{"compound": "KNbS₃", "space_group": "R3m, No. 160", "method": "revPBE", "atomic volume [Å3/atom]": 25}
{"compound": "Ni₃In", "space_group": "Pm3̄m, No. 221", "method": "PW91", "magnetic moment per atom [μB/atom]": 0.1}
{"compound": "CuFeNbO₄", "space_group": "P4₃22, No. 95", "method": "DFT-r2SCAN", "calculated E_CBM − E_VBM over the mesh k-points only (may exceed the true E_g, taken as 0 if below 0.1 eV) [eV]": 0.64}
{"compound": "Fe₂CoPd", "space_group": "P6̄m2, No. 187", "method": "EAM (force field)", "remark": "without LO-TO splitting", "highest Γ-point phonon frequency [cm^-1]": 279}